hydroxylated wurtzite ZnO(0001) (5.6 bridging OH/nm²), surface Zn atom (bonded to 4 O; 1.3 Å below the adsorbate-free surface's top heavy atom) beside intact adsorbed SiH4, coverage 0.92 per nm² by PBEsol ΔSCF on r²SCAN+rVV10 geometries (remark: its lab check passed, but had no case like this; the slab has an unscreened polarization field; the slab's own field lowers the top's lines by roughly 0.2 eV against the substrate's; its calibration, in a metal, may not carry over; at best metastable, as a reacted form is lower; a bond of the surface opens) -> Zn 2p3/2 BE (vs. E_vac of the adsorbate-free surface, one-point calibration to experiment) 1024.44 eV